DFT results

Compound  Symmetry  System  Theory  Surface energy [J/m2]
VTi₂Si₃(010) surface  Amm2  9.3 Å slab  DFT-r2SCAN  2.19